In experiments on unstrained ZnS (phase not stated), the electron mass is 0.28 m_e (at Γ).
Q: What does DFT (LDA) give for 4H-zinc(II) sulfide (biaxially strained by +1.6% in the (10-10) plane, cell otherwise fixed)?
A: The electron effective mass is 0.17 m_e.

Q: What does DFT-PBEsol give for GeTiO3 (space group Pm-3m)?
A: The electron effective mass is 0.27 m_e.

Task: estimate the optB86b-vdW result for Sn5Ge3O8 (space group P4mm) (P4mm order with 50% unlike pairs).
Answer: electron effective mass 0.31 m_e

Task: estimate the PBE+D3(BJ) result for W2MoS5Se (space group Cm) (+2% strain along [010], no Poisson relaxation) (remark: doubtful).
Answer: electron effective mass 0.62 m_e